Calculated properties

Within HSE06, PdCu5 [P-62m] (on the lattice of PdZn5) is found to have a density of states within about 0.2 eV of the Fermi energy of 0.264 states/eV per atom.
Sc6Sn2C [Fm-3m] (on the lattice of Sc6Sn2O) was studied in PBEsol, where its density of states within about 0.2 eV of the Fermi energy equals 0.987 states/eV per atom.
Within rSCAN, AuPtCa₂ [Amm2, #38] is found to have a density of states within about 0.2 eV of the Fermi energy of 0.344 states/eV per atom and an average Fermi velocity of 6.482 10⁵ m/s.
Cu4Sn [I4/m] was studied in AM05, where its density of states within about 0.2 eV of the Fermi energy equals 0.255 states/eV per atom.
Ag₂ZnSc [P4mm, #99] was studied in r2SCAN, where its density of states within about 0.2 eV of the Fermi energy equals 0.591 states/eV per atom, its average Fermi velocity equals 4.304 10⁵ m/s, its polarization-averaged intraband plasma energy equals 4.703 eV, its free-carrier plasma energy in the ab plane equals 4.735 eV, its c-axis unscreened plasma energy equals 4.638 eV and its directionally averaged resistivity–mean free path product equals 11.87 10⁻¹⁶ Ω m².
InCrHf₂ [P4/mmm, #123] (+1.6% uniaxial deformation along [100]) was studied in r2SCAN, where its density of states within about 0.2 eV of the Fermi energy equals 0.608 states/eV per atom, its average Fermi velocity equals 3.377 10⁵ m/s, its E(ε) − E(0) equals 2.227 meV per atom and its uniaxial normal stress (compression negative) equals 2.201 GPa.
Ga₂NiZr₆ [P6̄2m, #189] (at a pressure of 6 GPa) was studied in PBEsol, where its density of states within about 0.2 eV of the Fermi energy equals 1.038 states/eV per atom.
Sn₂Au [I4/mcm, #140] was studied in LDA, where its density of states within about 0.2 eV of the Fermi energy equals 0.401 states/eV per atom.
Within BEEF-vdW, MoTiSiGe3 [C2] is found to have a density of states within about 0.2 eV of the Fermi energy of 0.504 states/eV per atom.
Within HSE06, NiRu₂ [I4/mmm, #139] is found to have a density of states within about 0.2 eV of the Fermi energy of 0.897 states/eV per atom and an average Fermi velocity of 4.750 10⁵ m/s.
Ga₂Zn₂Y [I4/mmm, #139] (at a pressure of 4.5 GPa) was studied in LDA (VWN), where its density of states within about 0.2 eV of the Fermi energy equals 0.241 states/eV per atom.
Within optB88-vdW, Ni₂Sr₂Si₅Ge [Amm2, #38] (at a pressure of 6 GPa) is found to have a density of states within about 0.2 eV of the Fermi energy of 0.305 states/eV per atom.
La3Mg2Ga [P-3m1] was studied in PBEsol, where its density of states within about 0.2 eV of the Fermi energy equals 0.957 states/eV per atom, its Hill-averaged shear modulus G_H equals 24.30 GPa, its aggregate Young's modulus Y (VRH) equals 61.20 GPa, its second-order elastic constant C11 equals 85.94 GPa, its second-order elastic constant C12 equals 25.96 GPa and its second-order elastic constant C13 equals 15.51 GPa.
Ru3Al5 [P4mm] was studied in HISS, where its density of states within about 0.2 eV of the Fermi energy equals 0.446 states/eV per atom.
Within HSE06, ZnAl [Cm, #8] is found to have a density of states within about 0.2 eV of the Fermi energy of 0.272 states/eV per atom.
Within optB86b-vdW, CoTlSi [P21/m] (remark: doubtful: it relaxed to a cell whose proportions differ from the given one's by over 8%) is found to have a density of states within about 0.2 eV of the Fermi energy of 0.516 states/eV per atom.